Calculated properties

Q: What does r²SCAN+rVV10 with HSE06 band edges give for a Se-on-Cd antisite defect in tetragonal Cd$_{2}$TeSe (P$\bar{4}$m2, tetragonal) (remark: further charges may be stable)?
A: The emission linewidth at room temperature for electron capture by the +1 charge state is 0.38 eV.

Q: What does r²SCAN with HSE06 band edges give for Sn on Bi's site in Bi3InMo2O12 (C2/c) (site 4e at 0 0.16 0.25)?
A: The emission linewidth at room temperature for electron capture by the 0 charge state is 0.56 eV.